DFT results

## α-cristobalite SiO2(101) with 4.9 single silanols per nm², reaction B-O-H* + Ti(OMe)4 → B-O-Ti(OMe)3* + MeOH (next cycle's ligand exchange; following O-H* + BCl3 → O-BCl2* + HCl and then O-BCl2* + H2O → O-BCl(OH)* + HCl and then O-BCl(OH)* + H2O → O-B(OH)2* + HCl; the grafted B is bonded to one O of the surface), 1.63 nm² cell
HSE06-D3(BJ)//r2SCAN+rVV10 results
calculated gap of the thin slab with its surface states (before the step): 7.70 eV
highest occupied level of the slab (before the step, relative to vacuum): -8.98 eV
lowest unoccupied level of the slab (before the step, relative to vacuum): -1.28 eV
calculated gap of the thin slab with its surface states (at the transition state): 5.52 eV
calculated gap of the thin slab with its surface states (after the step, with any gaseous product gone): 5.70 eV
highest occupied level of the slab (after the step, with any gaseous product gone, relative to vacuum): -7.71 eV